First-principles data

HSE06 run on Zn3PdY3Ge2 [P-62m], (10-10) facet, 5.9 Å film (remark: doubtful: it includes the strain energy of another functional's geometry) finished: E_surf = 1.46 J m-2
HSE12 run on PtZr2Si2 [Immm], (100) facet, 5.7 Å film (remark: doubtful: it includes the strain energy of another functional's geometry) finished: E_surf = 2.40 J m-2
r2SCAN run on BaAl2Si2 [I4/mmm], (101) surface, 16.0 Å film (remark: doubtful: it includes the strain energy of another functional's geometry) finished: E_surf = 0.72 J m-2
WC run on ZnCdMg2Se4 [I-42m], (100) facet, 8.9 Å film (remark: doubtful: it includes the strain energy of another functional's geometry) finished: E_surf = 1.14 J m-2
PET-MAD-S 1.6 (machine-learned potential) run on monoclinic RuP4, (010) facet, 4.7 Å film finished: E_surf = 1.53 J m-2
vdW-DF-C09 run on CuAg3La4 [P4/mmm], (110) facet, 13.1 Å film (remark: doubtful: it includes the strain energy of another functional's geometry) finished: E_surf = 1.14 J m-2
PBEsol run on Al4GaAs2Sb3 [Cm], (010) facet, 4.2 Å film finished: E_surf = 0.56 J m-2
PBEsol run on Co6Hf2B [Fm-3m], (111) facet, 4.3 Å film finished: E_surf = 2.75 J m-2